compound	space group	system	theory	remark	result
amorphous oxide of In and Ga in the atomic ratio 1:1	-	O atom (bonded to 1 In and 2 Ga; 2.90 Å from the defect) at an O vacancy (charge 0; the missing O was bonded to 1 In and 2 Ga; nearest metals Ga at 1.4 Å, Ga at 1.6 Å, In at 2.6 Å, In at 3.8 Å and In at 3.9 Å)	HSE06 on r2SCAN geometries	such values missed their lab check; a learned potential made the glass	C_Q (e²qQ/h) of ¹⁷O 4.97 MHz
gaseous B(CF3)2	-	name: bis(trifluoromethyl)boron	ωB97X-D3(BJ)	-	center-to-ligand B-C separation 1.601 Å; θ_C-B-C 124 °
gaseous Mo(C4H6)(CO)⁻	-	doublet, anion of: (butadiene)(carbonyl)molybdenum	r2SCAN-D4//ωB97X-D3(BJ)	a ground state's spin is unsure	electronic energy difference E(quartet) − E(doublet) 0.14 eV
c-silicon	-	substitutional Zn dopant (Zn_Si), charge -1, spin 1/2, about Cs symmetry, nucleus: Si with 4 Si at 2.36 Å, 5.94 Å from the atom with the most spin, mean of 2 alike	PBEsol on HSE06 geometries	the isotropic part lacks core polarization	isotropic HFCC of ²⁹Si -10.3 MHz; ²⁹Si anisotropic HFCC A_aniso (A∥ = A_iso + 2A_aniso) -3.94 MHz
gas-phase reaction Ru(EtCp)Me(CO)2 → Ru(EtCp)(CO)2 + Me	-	-	a collision-limit estimate on PBE0-D3(BJ)	not checked against measurements	upper-limit estimate of log10(k∞ / s⁻¹) at T = 200 °C -6.1; upper-limit estimate of log10(k∞ / s⁻¹) at T = 300 °C -1.8; upper-limit estimate of log10(k∞ / s⁻¹) at T = 400 °C 1.2
(31-42) twinning boundary in Hf (hcp)	-	-	LAK + Landauer transport	the same calculation in r2SCAN missed its lab check; may depend on the cell's size	specific resistance 3.32 fΩ m²; average probability of electron reflection 62.8 %; Landauer G/A 0.1891 ×10¹⁵ S/m²
surface reaction SiHCH2CHCH2* → SiCH2CHCH2* + H* on the Si-terminated PtSi(011) surface (axes b < a < c)	-	-	harmonic transition-state theory on r2SCAN+rVV10//rev-vdW-DF2	the same calculation in rev-vdW-DF2 missed its lab check on barriers	log10(kf/s⁻¹) at 200 °C 6.3; log10(kf/s⁻¹) at 300 °C 7.5; log10(kf/s⁻¹) at 400 °C 8.3; log10 of the reverse reaction rate per site in s⁻¹ at unit coverages and 300 °C 4.5
SiOCH, modeled as methylated amorphous SiO2 with 2.8 Si-CH3 and 1.4 OH per nm²	-	BCl3 adsorbed, 1.45 nm² periodic slab, gas held at 10 Pa	transition-state theory on r2SCAN+rVV10	not checked against measurements; one patch of a glass that a learned potential made; the slab may have a lower form	log10(θ) at adsorption-desorption equilibrium for the intact molecule, 250 °C, reactions ignored -9.2
non-crystalline Ta2O5 with 4.7 OH nm⁻², on which O-H* + MoF6 → O-MoF5* + HF has taken place	-	reaction MoF5* + H2 → MoHF4* + HF, lateral cell area: 1.27 nm²	ωB97M-V//r2SCAN+rVV10	not checked against measurements; one patch of a glass that a learned potential made; the gaseous product is hardly bound there; the precursor's own reaction is doubtful; the slab has a lower form	reaction energy before product desorption, relative to the separated reactants 1.00 eV
interstitial hydrogen near the interface between SiO2 and Si(111)	-	d = 2.0 Å from interface 2 into a-SiO2, bonding: 1 O (q = +1), 1 H (q = -1)	HISS	one site in one model; the defect moves or rebonds away from this site; the same calculation in HSE06 missed its lab check	spacing of the (q/q−1) and (q+1/q) charge transition levels, U_eff = ε(q/q−1) − ε(q+1/q), at q = 0 0.30 eV
amorphous In-Zn oxide (In:Zn = 1:1)	-	In atom (bonded to 5 O; to 6 O without the defect; 2.59 Å from the defect) at an O vacancy holding two H (charge +2; as one H on metal and a hydroxyl; the missing O was bonded to 4 In; nearest metals In at 2.0 Å, In at 2.1 Å, In at 2.4 Å, In at 2.6 Å and In at 3.5 Å)	r2SCAN meta-GGA	such values missed their lab check, which had only other elements; a learned potential made the glass; the sign means little, as η is near 1	¹¹⁵In C_Q 175 MHz; asymmetry ηQ of the quadrupole coupling tensor 0.98
nickel monoaluminide (NiAl)	Pm-3m	ledge along [011] on the (100) surface terminated by the Al layer, no reconstruction, monolayer-high	r2SCAN+rVV10 on rescaled PBEsol geometries	this method missed its lab check; not converged with the slab's thickness or the k-mesh; sensitive to numerical error, as the lowest step costs so little	step energy per unit length normalized to that of the step along [010] 6.16
a free-standing (100) film of 6 cation layers cut from polar orthorhombic (Pca21) Hf0.5Zr0.5O2	-	polar axis c, Hf and Zr in alternate planes, with 1 × (3 O replaced by 2 N) on each face per 26 Å² cell	r2SCAN+rVV10	not checked against measurements; the k-mesh can miss a band edge	ionization potential of the positively poled surface 6.36 eV; ionization energy of the negative polar surface 6.62 eV; depth of the conduction band minimum below the vacuum level of the positive polar face 3.38 eV; EA (negative polar face) 3.64 eV; computed band gap Eg (counting any surface states) 3.0 eV
3C-silicon carbide	-	Er on the Si site (Er_Si), net charge -1 per defect, number density 1 x 10^20/cm^3, scattering by free charge carriers excluded	PBEsol (partly with r2SCAN force constants) + T-matrix and Boltzmann transport	the same calculation in r2SCAN missed its lab check on dopants that give free carriers; the defect's scattering is probably a little low; from a small supercell, whose images affect the defect strongly	average rate of phonon scattering by defects at 2 THz 6.9 ns⁻¹; average rate of phonon scattering by defects at 3 THz 810 ns⁻¹; average rate of phonon scattering by defects at 4 THz 150 ns⁻¹; average rate of phonon scattering by defects at 6 THz 71 ns⁻¹; average rate of phonon scattering by defects at 8 THz 100 ns⁻¹; average rate of phonon scattering by defects at 12 THz 78 ns⁻¹
gaseous BH2N(C(CH3)(NCH(CH3)2))(CH(CH3)2)	-	10 Pa in 100 Pa of N2	unimolecular rate theory on PBE0-D3(BJ)	the same calculation in ωB97M-V missed its lab check on main-group rates; faster routes may be missing	log10 of the upper-bound overall first-order rate of one-step unimolecular decomposition in s⁻¹ at 100 °C -17.5; log10 of the upper-bound overall first-order rate of one-step unimolecular decomposition in s⁻¹ at 200 °C -9.9; log10 of the upper-bound overall first-order rate of one-step unimolecular decomposition in s⁻¹ at 300 °C -4.9; log10 of the upper-bound overall first-order rate of one-step unimolecular decomposition in s⁻¹ at 400 °C -1.4; temperature for an upper-limit total one-step unimolecular decomposition rate of 0.01 s⁻¹ 380 °C
indium gallium zinc oxide (ZnInGaO4)	R3m	ordered structure model, 300 K, RTA	PBEsol (partly with r2SCAN force constants) + Boltzmann transport (3- and 4-phonon and isotope scattering)	the real, disordered material conducts heat much less well	mean free path below which phonons carry 10% of the heat 8.2 nm; mean free path below which phonons carry 50% of the heat 170 nm; mean free path below which phonons carry 90% of the heat 2200 nm
HCOOH on the (111) surface of copper	-	-	detailed balance with unit sticking on optB88-vdW//rev-vdW-DF2	the same calculation in rev-vdW-DF2 missed its lab check on binding energies	log10 of the desorption rate constant in s⁻¹ at 200 °C 11.4; log10 of the desorption rate constant in s⁻¹ at 300 °C 12.1; log10 of the desorption rate constant in s⁻¹ at 400 °C 12.6
MgO	Fm-3m	As on O's site, neutral, 1 unpaired electron	HSE06 hybrid DFT	-	on-site spring constant k_min of arsenic in the most compliant direction 18.5 eV/Å²; on-site force constant of As along the intermediate principal axis 22.6 eV/Å²; As self-force constant along the stiffest principal axis 22.6 eV/Å²
gas-phase dissociation GaMe2(OSiH3) → GaMe(OSiH3) + CH3	-	-	ωB97M-V//ωB97X-D3(BJ)	not checked against measurements	dissociation energy at 0 K 3.19 eV
amorphous oxide of In and Zn in the atomic ratio 1:5	-	O atom (bonded to 1 In and 3 Zn at 1.90 to 2.23 Å), defect-free quenched configuration #1	r2SCAN with semicore states	such values missed their lab check; a learned potential made the glass	C_Q (e²qQ/h) of ¹⁷O -2.44 MHz
AlCl adsorbed on Mo(321)	-	-	detailed balance with unit sticking on rev-vdW-DF2	this method missed its lab check on binding energies	log10 of the desorption rate constant in s⁻¹ at 200 °C -21.6; log10 of the desorption rate constant in s⁻¹ at 300 °C -15.0; log10 of the desorption rate constant in s⁻¹ at 400 °C -10.4
SiClCH3 on δ-Ni2Si(100), Ni-terminated, in the b < a < c axis setting	-	-	r2SCAN+rVV10//rev-vdW-DF2	the same calculation in rev-vdW-DF2 missed its lab check; some starts fell apart, so it may be short-lived	formation energy relative to CH4(g), SiH4(g), HCl(g) and H2(g) -2.12 eV
iridium (Ir)	Fm-3m	substitutional Cd dopant (Cd_Ir)	PBEsol + defect scattering theory	-	residual resistivity increase per at.% of defects, dilute limit 3.94 μΩ cm per at.%
Si30C10O55H30 model of organosilicate glass (SiCOH) with a methyl-to-silicon ratio of 1:3	-	one N2 molecule, at the top of the barrier in one periodic cell's bottleneck, closest contact 2.48 Å between N of the gas and H of the glass, opening centred 1.79 Å from the nearest atom of the undisturbed structure	r2SCAN+rVV10	the glass is a bond-switching model; what the saddle joins is unconfirmed; the top is approximate, as no saddle converged	total Bader charge of the molecule -0.01 e; molecular bond length 1.112 Å; max. atomic displ. (host atoms) 1.57 Å; energy cost of deforming the glass 0.11 eV